AM05 gives LaPdGa2Ge [No. 5] a density of states within about 0.4 eV of the Fermi energy of 0.276 states/eV per atom.